Calculated properties

Within HSE06 hybrid DFT, RbLi2AcBiSb (C2/m, No. 12) is found to have an average nearest-neighbor distance around Bi (CN = 3) of 2.845 Å and an average nearest-neighbor distance around Sb (CN = 3) of 2.799 Å.

Sr4Ag2Cu2Bi3As (Imm2, No. 44) was studied in r2SCAN meta-GGA, where its average nearest-neighbor distance around Bi (CN = 3) equals 2.763 Å.